First-principles data

compound, system, functional, remark, "lower estimate of log10 of the relative uptake rate, Cu(111) vs. HfO2, at T = 150 °C", "lower estimate of log10 of the relative uptake rate, Cu(111) vs. HfO2, at T = 250 °C", "lower estimate of log10 of the relative uptake rate, Cu(111) vs. HfO2, at T = 350 °C", "upper bound on log10 of the uptake-rate ratio, Cu(111) to HfO2, at 150 °C", "upper bound on log10 of the uptake-rate ratio, Cu(111) to HfO2, at 250 °C", "upper bound on log10 of the uptake-rate ratio, Cu(111) to HfO2, at 350 °C"
bare Cu(111) surface relative to amorphous HfO2 with 6.7 OH nm⁻², "initial uptake of methoxo(methyl)bis(methylcyclopentadienyl)hafnium after the inhibitor butylphosphonic acid (100 Pa; a full layer wherever it stays), precursor pressure of 10 Pa", transition-state theory on rev-vdW-DF2//r2SCAN+rVV10 (no better than guessing on published processes), "this method missed its lab check on sticking probabilities; first steps on ideal surfaces, not a film's selectivity; one patch of a glass that a learned potential made; the limits are for a further step that takes 1 s or no time; this approach missed its lab check on selectivity; uptake on Cu(111) is rough; uptake on HfO2 is rough", -35.1, -30.8, -27.9, -27.7, -22.3, -18.7